NbO5Ta in Pm, no. 6 by HSE06@PBE → computed smallest direct gap 4.277 eV
HgZnSe2 in R3m by DFT-LDA (remark: without LO-TO splitting) → top zone-centre optical mode 217 cm⁻¹
CsKO12Os4 in I-4m2, no. 119 by GGA-PBEsol (remark: doubtful: the cells may differ in a second way, such as a distortion that only some of them made, so their differences needn't come from the stated change) → a 7.132 angstrom, cell length c 10.12 angstrom, ⟨dNN⟩ (K site, 6-fold coordination) 3.120 angstrom
Se4TaW, sheet by r2SCAN meta-GGA → density of states within about 0.2 eV of the Fermi energy 0.486 states/eV per atom
ZnCl2 (zinc chloride), sheet by HSE06@PBE → ionization potential 8.9 eV
pyrite-type AlHO2, +2.4% uniaxial strain parallel to [001] by DFT-LDA → computed smallest direct gap 5.244 eV
BiSeTeTl in P4/mmm, no. 123 by GGA-PBE → formation enthalpy -0.2 eV/atom
Ce3InO in Pm-3m, no. 221 by MACE-MPA-0 (machine-learned potential) → formation enthalpy -1.4 eV/atom
KLaSn2O6 in P4/mmm by GGA-PBEsol → formation enthalpy -2.2 eV/atom
pseudobrookite-type magnesium dititanate by GGA-PBEsol → longest O–X distance (X = first-shell neighbor) 2.193 angstrom
HfMo2O8Zr in C222, no. 21 by GGA-PBEsol → average volume per atom 13 A^3/atom
Sc2AgTiN4 in P-6m2 by revPBE → average volume per atom 13 A^3/atom
cubic barium titanate in Pm-3m, no. 221 by PBE0 → computed band gap Eg 3.9 eV [experimental value: band gap = 3.41 eV (thermal gap from high-temperature equilibrium conductivity (above 600 C), conductivity minimum vs PO2)]
SnGe3O8 in C2/m, on the lattice of SnSi3O8 by HSEsol → computed smallest direct gap 4.771 eV
AuSbTe2 in R3m, -1% biaxial strain in the (0001) plane by GGA-PBE (remark: doubtful) → elastic strain energy 0.548 meV atom⁻¹
CdCu4O5 in I-4m2, no. 119 by GGA-PBEsol → average volume per atom 12 A^3/atom